First-principles data

crystal, system, theory, enthalpy of mixing from the two-dimensional end members ZrSnSe4 and HfSnSe4 of the same structure type [meV per atom]
hafnium zirconium tin selenide (HfZrSn2Se8), two-dimensional structure, GGA-PBEsol, 0.121